Calculated properties

cubic diamond (carbon), Al_C-B_C complex, charge -1, spin 1/2, about C3v symmetry, nucleus: C with 4 C at 1.51 to 1.56 Å, 4.23 Å from the atom with the most spin, mean of 3 alike by HSE06 -> principal ¹³C hyperfine value (smallest in size) 2.09 MHz, principal ¹³C hyperfine value (middle in size) 2.20 MHz, principal ¹³C hyperfine value (largest in size) 5.59 MHz, core-polarization part of the isotropic ¹³C hyperfine coupling -0.92 MHz
hexagonal boron nitride, C_B-C_B complex, at the measured lattice, charge +1, spin 1/2, about C2v symmetry, nucleus: C with 3 N at 1.39 Å, part of the defect and with the most spin, mean of 2 alike by HSE06 -> principal ¹³C hyperfine value (smallest in size) 8.59 MHz, principal ¹³C hyperfine value (middle in size) 9.26 MHz, principal ¹³C hyperfine value (largest in size) 129 MHz, core-polarization part of the isotropic ¹³C hyperfine coupling -49.8 MHz
4H-silicon carbide (P6₃mc), B_C-S_C complex, 4H polytype, charge 0, spin 1/2, on the hexagonal site of C and the quasi-cubic site of C, about C1 symmetry, nucleus: C with 4 Si at 1.84 to 1.89 Å, 1.84 Å from the atom with the most spin by HSE06 (remark: probably depends on the cell's size) -> principal ¹³C hyperfine value (smallest in size) 37.4 MHz, principal ¹³C hyperfine value (middle in size) 37.9 MHz, principal ¹³C hyperfine value (largest in size) 39.6 MHz, core-polarization part of the isotropic ¹³C hyperfine coupling 1.17 MHz